Simulation summary

## UFeS3 in Cmcm, +2.4% uniaxial strain along [001], other dimensions held
HSE results
remark: doubtful: the cell isn't fully relaxed
calculated energy band gap: 1.64 eV

## AlGaS3 in Cmc21, orthorhombic, -0.75% biaxial strain in the (010) plane
r²SCAN+D3(BJ) results
strain energy per atom: 1.469 meV per atom
average in-plane stress (tensile positive): -1.518 GPa

## InCu4Co in F-43m, cubic, +1.6% biaxial strain in the (001) plane, other dimensions held
r²SCAN results
remark: doubtful: the cells may be in different spin or electronic states, so their differences needn't come from the stated change
spin polarisation near the Fermi level: -54.56 %
largest local spin magnetic moment μ_spin: 1.950 μB
strain energy per atom: -13.25 meV per atom
average in-plane stress (tensile positive): 3.045 GPa

## C18H12F4 in P-1, triclinic, -2% uniaxial strain along [010]
non-SCC DFTB+LJ (tight binding) results
calculated energy band gap: 2.16 eV

## In3Zr5 in Cmmm, orthorhombic
v2-sregTM results
calculated energy band gap: 0.00 eV

## Pt3Rb2S4 in Fmmm, orthorhombic, -1% biaxial strain in the (001) plane
r²SCAN results
electron band mass: 0.84 m_e

## ordered Cd0.75Mg0.25S0.5Te0.5 in R3m, rhombohedral
MACE-MPA-0 (machine-learned potential) results
remark: without LO-TO splitting
top zone-centre optical mode: 318 1/cm

## Pd3AgCu2Au2 in R3m
EAM (force field) results
remark: without LO-TO splitting
top zone-centre optical mode: 183 1/cm

## Sc6TeO12 in R-3, rhombohedral
PBE0 results
calculated energy band gap: 6.27 eV

## D022 ZrAl3 in I4/mmm
DFT-LDA results
atomic volume: 16.9 Å³/atom

## Ga2Mg2O2Se3 in P-3m1, trigonal
r²SCAN+D3(BJ) results
C44: 8.24 GPa

## SnTi3 in Pmmn, orthorhombic, +2% uniaxial strain along [001]
GGA-PBEsol results
atomic volume: 17.5 Å³/atom

## NaScS2 in P63/mmc
GGA-PBEsol results
electron band mass: 0.67 m_e

## ordered RbPbAs0.5P0.5 in R3m, rhombohedral
r²SCAN results
ΔHf: -0.42 eV/atom

## SrO2 in I4/mmm
MVS results
electron band mass: 0.59 m_e

## Ag5Cu4 in I4/mmm, tetragonal
SevenNet-0 (machine-learned potential) results
ΔHf: 0.09 eV/atom